Simulation summary

| crystal | space group | system | method | remark | electronic DOS in a window of about ±0.2 eV centered on the Fermi energy [states/eV per atom] |
|---|---|---|---|---|---|
| NbSb2 | No. 12 | (110)-oriented surface, 13.4-Å-thick slab | GGA-PBEsol | - | 0.424 |
| Bi2SbGaTe6 | No. 8 | - | LDA | doubtful | 0.148 |
| LiFeSSe | No. 156 | (11-20)-oriented surface, 8.8-Å-thick slab | r²SCAN | doubtful | 0.529 |
| Nb2W2Mo | C2/m | (100) surface, 6.6 Å film | GGA-PBE | - | 1.258 |